DFT results

| Formula | Symmetry | System | Theory | Remark | Result |
|---|---|---|---|---|---|
| monoclinic HfO2 | P21/c | Cu on Hf's site, in its lowest form at each charge | r2SCAN meta-GGA | not checked against measurements | relaxation volume of the defect with charge -2, electron chemical potential at the VBM 3.2 Å3; trace of the relaxation volume tensor for q = -2, EF at the CBM 1.5 Å3 |
| 4H-SiC | - | complex of a H interstitial defect and a H interstitial defect (H_i–H_i), most favourable atomic arrangement for each defect charge | HSE06 hybrid DFT | the pair may not be bound; not checked against measurements | relaxation volume of the defect with charge -2, electron chemical potential at the VBM 5.5 Å3; trace of the relaxation volume tensor for q = -2, EF at the CBM 4.8 Å3; rate of change of the formation energy with equibiaxial tensile strain in (001), charge -2, Fermi level at the top of the valence band -51 meV/%; lowest slope of formation energy vs. tensile strain among defect orientations, uniaxial stress along [100], charge -2, Fermi level at the valence band maximum -25 meV/%; maximum strain derivative of the defect formation energy over orientations, uniaxial tension along [100], charge state -2, Fermi level at the VBM -15 meV/% |